compound, case, method, remark, result
N dangling bond (backed by three Ga) with S in place of the N near the interface of Al2O3 on Al0.25Ga0.75N(0001), "1.2 Å deep in Al0.25Ga0.75N, interface 2, N-face (000-1) Al0.25Ga0.75N/Al2O3", HISS, one site in one model; not checked against measurements, passivation reaction energy (negative if exothermic) exchanging atoms with orthorhombic S8 and N2 molecules (Fermi level at mid-gap of Al0.25Ga0.75N) -2.02 eV
N dangling bond (backed by two Si) with S in place of the N near the interface of SiO2 on Si3N4, at a depth of 6.0 Å in amorphous Si3N4 from interface 2, r2SCAN meta-GGA, one site in one model; not checked against measurements, passivation reaction energy (negative if exothermic) exchanging atoms with orthorhombic S8 and N2 molecules (Fermi level at mid-gap of amorphous Si3N4) 0.32 eV